Simulation summary

Y₃Tc₃Ga₈ intermetallic (Immm, orthorhombic)
functional: DFT-r2SCAN
Fermi velocity v_F: 3.48 10⁵ m/s

ScIrAs (scandium iridium arsenide) (Pnma, orthorhombic)
functional: DFT-r2SCAN
Fermi velocity v_F: 3.03 10⁵ m/s

ZrRh (Pnma)
functional: DFT-r2SCAN
Fermi velocity v_F: 4.13 10⁵ m/s

Y3TcRuSi3 (Cmc21)
functional: DFT-r2SCAN
Fermi velocity v_F: 2.85 10⁵ m/s

La4PaCoRu (Cc)
functional: DFT-r2SCAN
Fermi velocity v_F: 2.00 10⁵ m/s

ordered CoGe₀.₅Si₀.₅ (P2₁, monoclinic)
functional: DFT-r2SCAN
Fermi velocity v_F: 1.45 10⁵ m/s

CaPd₃ intermetallic (Pm-3m, cubic)
functional: DFT-r2SCAN
Fermi velocity v_F: 4.29 10⁵ m/s

ThPaPt₂ intermetallic (P2₁/c, monoclinic)
functional: DFT-r2SCAN
Fermi velocity v_F: 2.20 10⁵ m/s

ScNiSi₃ (scandium nickel silicide) (Cmmm, orthorhombic)
functional: DFT-r2SCAN
Fermi velocity v_F: 6.44 10⁵ m/s

Ta₂V₃Ga intermetallic (P6₃/mmc, hexagonal)
functional: DFT-r2SCAN
Fermi velocity v_F: 2.53 10⁵ m/s